Simulation summary

formula & symmetry & system & method & remark & formation energy [eV/atom] & lab value \\
\hline
TiSiO$_4$ & No. 164 & - & DFT (LDA) & doubtful: it includes the strain energy of another functional's geometry & -3.12 & - \\
AgSi4 & Fmmm & - & DFT-PBEsol & - & 0.29 & - \\
Ba$_3$TiO$_5$ & No. 140 & - & LAK & doubtful: it includes the strain energy of another functional's geometry & -3.19 & - \\
AlSb & No. 194 & - & DFT-PBEsol & - & 0.01 & AlSb (F-43m): formation enthalpy = -0.261 eV/atom (298 K) \\
Pd$_3$Sb & No. 82 & - & PET-OMat-S (machine-learned potential) & - & -0.37 & - \\
VWSi$_4$ & No. 22 & - & MACE-MPA-0 (machine-learned potential) & - & -0.40 & - \\
ordered Al$_{0.75}$In$_{0.25}$P & No. 38 & chemically ordered, Ima2 & AM05 & doubtful: it includes the strain energy of another functional's geometry & -0.44 & - \\
In4PAsSb2 & R3m & - & PET-MAD-S 1.6 (machine-learned potential) & - & -0.26 & - \\
ordered Ga$_{0.5}$In$_{0.5}$BN$_2$ & No. 123 & - & PET-MAD-S 1.6 (machine-learned potential) & - & 0.81 & - \\
SbNbP2I2 & P-6m2, No. 187 & - & PBE+D3(BJ) & - & 0.12 & - \\
KNaGeAs$_2$ & No. 46 & - & PET-OMAD-S+D3(BJ) (machine-learned potential) & - & -0.30 & - \\
Re$_3$Ga & No. 63 & - & DFT-r2SCAN & - & 0.07 & - \\
CHf$_3$O$_8$ & No. 160 & - & DFT-PBE & doubtful: it includes the strain energy of another functional's geometry & -2.64 & - \\
B4N3P & C2/m & - & rVV10 & - & -0.65 & - \\
VP$_3$O$_9$ & No. 9 & - & PBE+U & - & -2.66 & - \\
Co3Ni3GeSi2 & Pm & - & DFT-PBEsol & - & -0.40 & - \\
ordered Mo$_{0.5}$W$_{0.5}$Se$_2$ & No. 187 & - & rVV10 & - & -0.53 & - \\
MnFeAlSb & No. 4 & - & SevenNet-0 (machine-learned potential) & - & -0.05 & - \\
ordered AlSe$_{0.5}$S$_{0.5}$ & No. 187 & P$\bar{6}$m2 chemical order, 0% hetero-pairs & MACE-MPA-0 (machine-learned potential) & doubtful: it includes the strain energy of another functional's geometry & -0.75 & - \\
ordered Mg$_{0.8}$Cd$_{0.2}$O & No. 139 & - & SevenNet-l3i5 (machine-learned potential) & - & -2.29 & - \\
NbSeS & P-6m2 & - & MACE-MPA-0 (machine-learned potential) & doubtful: it includes the strain energy of another functional's geometry & -0.91 & - \\
CrCuTe$_2$ & No. 123 & - & DFT-PBE & doubtful: it includes the strain energy of another functional's geometry & 0.05 & - \\
Cu2Zn3O5 & R3m & - & DFT-PBE & - & -0.98 & - \\
WTaSi$_4$ & No. 67 & - & DFT-PBEsol & - & -0.48 & - \\
Sr$_2$EuAu$_8$Sn$_3$ & No. 58 & - & PBE+U & - & -0.56 & - \\
Ru$_2$Ni & No. 164 & - & DFT-PBEsol & - & 0.15 & - \\
Ag$_2$CoSnO$_4$ & No. 12 & spin-polarized, FM & DFT-PBE & - & -0.82 & - \\
Li$_4$Tl$_3$GaSe$_8$ & No. 160 & - & DFT-PBE & - & -0.64 & - \\
Nb$_3$AsP$_2$ & No. 8 & Cm chemical order, 25% hetero-pairs & DFT (LDA) & doubtful: it includes the strain energy of another functional's geometry & -1.00 & - \\
TaZr$_2$N$_3$ & No. 139 & - & PET-OMat-S (machine-learned potential) & - & -1.51 & - \\
ordered Ba$_{0.5}$Sr$_{0.5}$ZrO$_3$ & No. 25 & - & DFT-r2SCAN & - & -3.57 & - \\
GeSc$_4$Te$_7$ & No. 164 & - & MS2 & doubtful: it includes the strain energy of another functional's geometry & -1.04 & - \\